Computed values

Q: What does PBEsol give for Ti2Pd9Al (P4/mmm)?
A: The density of states within about 0.4 eV of the Fermi level is 0.491 states/eV per atom.

Q: What does r2SCAN+rVV10 give for monoclinic Ga2V2O7(1 1 0) (C2/m, no. 12) (9.7 Å film)?
A: The largest spin moment on one atom is 1.300 μB.

Q: What does PBEsol give for SrGaAlSe4 (P4/nbm)?
A: The volume is 26.0 Å³ per atom.

Task: estimate the r2SCAN result for trigonal Hg2Zn2SeTe3(11-20) (P3m1, no. 156) (4.4 Å film).
Answer: electron affinity 3.46 eV

Q: What does r2SCAN give for a neutral Ga vacancy (site 2 of 3) in Ca2Zn3Ga4Sn (P-4m2) (30-atom cell, from the pure elements)?
A: The formation energy is 1.29 eV.

Task: estimate the HSE06 result for A15 V3Pd (Pm-3n, no. 223).
Answer: density of states within about 0.4 eV of the Fermi level 0.891 states/eV per atom

Task: estimate the PBEsol result for Ge substituting for In (next to 3 Cu, 6 In and 2 Ni) in NiCuIn3 (P3m1) (1 in 18) (remark: doubtful).
Answer: density of states within about 0.4 eV of the Fermi level 0.284 states/eV per atom

Q: What does r2SCAN+D3(BJ) give for Rb2ReCl6 (Fm-3m) (remark: not the ground state; doubtful: it includes the strain energy of another functional's geometry)?
A: The formation energy is -1.66 eV per atom.